Computed values

HSE06-D3(BJ)//r²SCAN+rVV10 gives the reaction C6H6N* + H2O → aniline + OH* at a full inhibitor layer of aniline (bound by aniline + OH* → C6H6N* + H2O; 2.7 per nm²) on amorphous TiO2 with 4.1 OH per 100 Å² of surface (surface cell area 1.46 nm²) (remark: r2SCAN+rVV10 missed its lab check on layers' densities and losses; one patch of a glass that a learned potential made) a reaction energy from the separated reactants to the adsorbed products of -0.96 eV, an E(separated products) − E(separated reactants) of 0.00 eV and a desorption energy of the gaseous by-product of 0.97 eV. HSE06 predicts that Si:ZrO2 (monoclinic P21/c, 12.5% cation substitution, dopants clustered on adjacent sites) (no external stress, supercell composition Zr28Si4O64) has a mean static relative permittivity at constant strain of 19.0, a smallest principal component of the clamped static dielectric tensor of 16.5, an intermediate principal low-frequency dielectric constant at constant strain, ionic plus electronic of 18.3 and a largest principal static εr at constant strain of 22.3. transition-state theory on rev-vdW-DF2//r²SCAN+rVV10 gives the reaction O-[C3H9Si]* + TaCl5 → O-TaCl4* + [C3H9Si]Cl at a full inhibitor layer of (dimethylamino)trimethylsilane (bound by SiMe3(NMe2) + H* → SiC3H9* + C2H7N; 2.8 per nm²) on amorphous SiO2 with 4.1 OH per 100 Å² of surface (1.45 nm² surface unit cell, gas-phase pressure of 10 Pa) (remark: not checked against measurements; an unconfirmed saddle; one patch of a glass that a learned potential made; the slab has a lower form; with estimated vibrations) a log10 of the net turnover frequency in s⁻¹ at 250 °C, neglecting competing reactions of -10.9, a log10 of the net turnover frequency in s⁻¹ at 400 °C, neglecting competing reactions of -8.2 and a log10 of the net turnover frequency in s⁻¹ at 550 °C, neglecting competing reactions of -6.4. harmonic transition-state theory on optB88-vdW//rev-vdW-DF2 gives *CH4 → *CH3 + *H over W(110) (remark: the same calculation in rev-vdW-DF2 missed its lab check on barriers) a decadic logarithm of the forward rate coefficient in s⁻¹ at 200 °C of 3.8, a decadic logarithm of the forward rate coefficient in s⁻¹ at 300 °C of 5.0, a decadic logarithm of the forward rate coefficient in s⁻¹ at 400 °C of 5.8, a log₁₀(k_−1/s⁻¹), reverse step, per site with θ = 1 for each reacting adsorbate, T = 300 °C of 1.3 and a log10 γ at 300 °C, γ = reaction probability per gas-surface collision of -6.0.